Computed values

- cubic Fe5Hf in F-43m, #216: DFT-r2SCAN theoretical E_gap 0.0 eV
- tetragonal ordered RbNaSe0.5Te0.5 in P4mm, #99, with the lattice vectors of K2Na2SeTe: MGGAC theoretical E_gap 3.5 eV